Calculated properties

According to HSE06, rhombohedral Ga₂Al₂BP₅ (R3m) (R3m ordering, 0% unlike pairs) has a mean atomic volume of 18.6 Å^3/atom.
According to LDA, cubic FeSi (Pm3̄m) (-1.5% uniaxial deformation along [001]) has a mean atomic volume of 10.0 Å^3/atom.
At the SevenNet-0 (machine-learned potential) level, tetragonal Tl₂PtNaF₆ (I4/mmm) (remark: doubtful) shows a mean atomic volume of 16.8 Å^3/atom.
At the PBEsol level, Co4P4Se3S (R3) (+3% biaxial strain in the (11-20) plane) shows a mean atomic volume of 14.4 Å^3/atom.